Calculated properties

At the r2SCAN level, Hf$_{\mathrm{Mg}}$ in double perovskite La$_{2}$MgGeO$_{6}$ (substituted fraction x = 1/4) (remark: doubtful: the moment doesn't fit the electron count, so bands are partly filled on this k-mesh) shows a calculated width of the largest electronic gap close to E$_{F}$ of 3.983 eV and a calculated energy of the lowest unoccupied state relative to the highest occupied state of 0.000 eV.

At the HSE06 level, NbBi$_{2}$KO$_{6}$ in C2/c, #15 shows a calculated width of the largest electronic gap close to E$_{F}$ of 3.448 eV and a calculated energy of the lowest unoccupied state relative to the highest occupied state of 3.448 eV.

According to HSE06, Cu substituting for Ga in hexagonal YGaO3 in P63cm (1 in 6) has a calculated width of the largest electronic gap close to E$_{F}$ of 2.502 eV and a calculated energy of the lowest unoccupied state relative to the highest occupied state of 2.246 eV.

According to optB88-vdW, Cu$_{\mathrm{i}}^{0}$ in InScN$_{2}$ in P1, #1 (24-atom supercell) has a calculated width of the largest electronic gap close to E$_{F}$ of 1.460 eV and a calculated energy of the lowest unoccupied state relative to the highest occupied state of 0.000 eV.